{"compound": "La₂SiO₂", "space_group": "I4/mmm", "method": "r2SCAN", "ΔEf [eV/atom]": -2.49}
{"compound": "LiCaAsO₄", "space_group": "Pnma", "method": "r2SCAN", "ΔEf [eV/atom]": -2.33}
{"compound": "kagome Fe3Sn2", "space_group": "R-3m", "system": "(0001) surface", "method": "r2SCAN", "surface formation energy [J/m²]": 0.94}
{"compound": "V8MoCr2", "space_group": "C2/m", "system": "(111) surface", "method": "r2SCAN", "workfunction [eV]": 4.08}
{"compound": "ZrAgIn", "space_group": "F-43m", "method": "r2SCAN", "modulus of elasticity in shear [GPa]": 46, "Young modulus [GPa]": 120}
{"compound": "Ca₃PN", "space_group": "Pm-3m", "method": "r2SCAN+rVV10", "modulus of elasticity in shear [GPa]": 59, "Young modulus [GPa]": 139}
{"compound": "La2SnTe", "space_group": "I41/amd", "method": "r2SCAN", "ΔEf [eV/atom]": -1.44}
{"compound": "Sc₁₁Ru₄", "space_group": "Fm-3m", "method": "r2SCAN", "magnetic moment [μ_B/atom]": 0.00}